With r²SCAN+U, we obtain for Na₅MnZr₂F₁₅ in No. 63 an electron mass (along c) of 7.3 m_e, an electron mass (along a) of 13 m_e and an electron mass (along b) of 14 m_e.

Calculations on Cs₂Hg₂ThS₅ in No. 13 with r²SCAN+rVV10 yield a band centre from the valence band top (filled shells, Th 5f) of -0.82 eV, an electrons per atom (filled shells, S 3p) of 4.9 and a band centre from the valence band top (filled shells, S 3p) of -1.39 eV.

With r²SCAN+rVV10, we obtain for Cs₄OAt₂ in No. 139 a distance to the next valence band of 0.00 eV.

With r2SCAN, we obtain for Ca₈IrIn₂ in No. 12 an interband ε2 (3 eV) of 6.3 and an interband ε2 (5 eV) of 3.8.